Computed values

With GAM, we obtain for Mo2CoNi (space group P4/mmm) an electronic DOS in a window of about ±0.4 eV centered on the Fermi energy of 0.910 states/eV per atom, a near-EF spin polarization of 4.32 % and a max. atomic spin moment ms of 0.984 Bohr magnetons.
With EV93, we obtain for the Pb_Ga defect (site 2 of 4) in In2Ga4P5As (space group P3m1) (with 25% lead) (remark: doubtful: the moment doesn't fit the electron count, so bands are partly filled on this k-mesh) a total spin magnetic moment of the cell of 0.715 Bohr magnetons and a max. atomic spin moment ms of 0.144 Bohr magnetons.
With r2SCAN meta-GGA, we obtain for SrZnBi2 (space group I4/mmm) (remark: doubtful) an electronic DOS in a window of about ±0.4 eV centered on the Fermi energy of 0.180 states/eV per atom.
Calculations on ZrTaC(110) (space group C2/m) (film thickness 12.1 Å) with AM05 yield an electron work function of 2.5 eV.